Q: What does DFT-LDA give for NaTaO$_3$ with the perovskite structure ((001) film at +3% biaxial strain, space group Cc, pseudocubic axes a ≤ b, single domain at 0 K and fixed strain) (remark: the same calculation in r2SCAN+rVV10 missed its lab check; the cell is polar, so this may be a frozen ferroelectric's response; the soft mode is very sensitive to the pseudopotentials)?
A: The out-of-plane ε$_r$ between E = −1 and +1 MV/cm is 61.6, the polarisation response to a 1 MV/cm field normal to the film, in the less polarisable sense is 5.27 μC/cm2 and the out-of-plane energy storage density at 1 MV/cm (stiffer polarity) is 2.59 J/cm³.